First-principles data

Cu$_3$NiSe$_2$S$_2$ (space group Cmm2, orthorhombic) / PET-OMat-S (machine-learned potential) / G$_{Hill}$: 14.94 GPa / Young's modulus E in the Hill approximation: 38.22 GPa / Voigt-Reuss-Hill Poisson ratio ν$_{VRH}$: 0.280 / polycrystalline P-wave velocity: 3.139 km s⁻¹ / isotropic aggregate V$_S$: 1.736 km s⁻¹ / Debye temperature derived from elastic moduli: 213.1 K
Mg$_2$Zn$_4$Se$_5$S (space group P1, triclinic) / PET-OMat-S (machine-learned potential) / G$_{Hill}$: 23.31 GPa / Young's modulus E in the Hill approximation: 60.99 GPa / Voigt-Reuss-Hill Poisson ratio ν$_{VRH}$: 0.308 / polycrystalline P-wave velocity: 4.458 km s⁻¹ / isotropic aggregate V$_S$: 2.347 km s⁻¹ / Debye temperature derived from elastic moduli: 270.5 K